First-principles data

When TlAlF4 (P4/mmm) is calculated with r²SCAN, the energy offset between the first and second valence bands is 1.45 eV. We ran r²SCAN on RbCdGaF6 (Imma) and found that its energy offset between the first and second valence bands is 0.30 eV. We ran r2SCAN+rVV10 on CsSbO3 (R-3) and found that its energy offset between the first and second valence bands is 0.00 eV. We ran r²SCAN on AuScO2 (P6_3/mmc) and found that its energy offset between the first and second valence bands is 0.00 eV.